Calculated properties

Within PBEsol ΔSCF on r²SCAN+rVV10 geometries, an O atom (bonded to H and C, and to Si of the surface) of intact adsorbed EtOH on dried non-crystalline SiO2 with strained, surface-exposed Si and free OH at an areal density of 1.4 nm⁻² (adsorbed at an areal density of 0.69/nm²) (remark: its lab check passed, but had no case like this; one small patch, and a learned potential made the glass; the surface is metastable, as it has a lower form) is found to have an O 1s binding energy (referenced to the vacuum level of the adsorbate-free surface, calibrated to one measured line) of 541.16 eV and a binding energy offset of the oxygen 1s photoemission peak from the substrate's own peak of 2.98 eV.